First-principles data

We ran r2SCAN+rVV10 on orthorhombic Ca3SbP (Pmmn, no. 59) and found that its 1D u_rms(Ca) at 298 K is 0.120 angstrom, its 1D u_rms(Sb) at 298 K is 0.106 angstrom and its 1D u_rms(P) at 298 K is 0.092 angstrom.
When monoclinic Ag3CrF7 (Cm, no. 8) is calculated with r2SCAN+U, the 1D u_rms(Ag) at 298 K is 0.145 angstrom, the 1D u_rms(Cr) at 298 K is 0.107 angstrom and the 1D u_rms(F) at 298 K is 0.152 angstrom.
We ran r2SCAN+rVV10 on tellurobismuthite (bismuth telluride) and found that its 1D u_rms(Bi) at 298 K is 0.119 angstrom and its 1D u_rms(Te) at 298 K is 0.108 angstrom.
When baddeleyite-type NbON (P21/c) is calculated with r²SCAN, the 1D u_rms(Nb) at 298 K is 0.049 angstrom, the 1D u_rms(O) at 298 K is 0.070 angstrom and the 1D u_rms(N) at 298 K is 0.061 angstrom.
We ran r²SCAN on melilite-type Sr2ZnGe2OS6 and found that its 1D u_rms(Sr) at 298 K is 0.109 angstrom, its 1D u_rms(Zn) at 298 K is 0.104 angstrom, its 1D u_rms(Ge) at 298 K is 0.089 angstrom, its 1D u_rms(O) at 298 K is 0.112 angstrom and its 1D u_rms(S) at 298 K is 0.105 angstrom.
We ran r²SCAN on zinc-blende indium nitride and found that its 1D u_rms(In) at 298 K is 0.075 angstrom and its 1D u_rms(N) at 298 K is 0.079 angstrom.
We ran r²SCAN on tetragonal B2AsP (P-4m2, no. 115) and found that its 1D u_rms(B) at 298 K is 0.063 angstrom, its 1D u_rms(As) at 298 K is 0.052 angstrom and its 1D u_rms(P) at 298 K is 0.054 angstrom.
We ran r2SCAN+U on Mg2SnVO6 (P1) and found that its 1D u_rms(Mg) at 298 K is 0.071 angstrom, its 1D u_rms(Sn) at 298 K is 0.057 angstrom, its 1D u_rms(V) at 298 K is 0.058 angstrom and its 1D u_rms(O) at 298 K is 0.071 angstrom.